DFT results

a-InGaZnO4 (cooling rate 270 K/ps), In atom (neighbours O at 2.16, 2.17, 2.19 and 2.28 Å; H at 1.76 Å; nearest metal Zn at 3.07 Å; 1.76 Å from the defect) at interstitial H (charge -1; as H on metal; nearest metals In at 1.8 Å, Zn at 2.1 Å, In at 2.8 Å, Ga at 3.1 Å and Zn at 3.3 Å) | HSE06 ΔSCF on r²SCAN geometries (remark: not checked against measurements; a learned potential made the glass; usually not the lowest form at this charge; includes a lasting rearrangement of the glass; without the cell's charged background, about 0.2 eV higher per unit of positive charge) | core-level In 3d binding-energy shift (relative to its element's mean in the defect-free film): 0.00 eV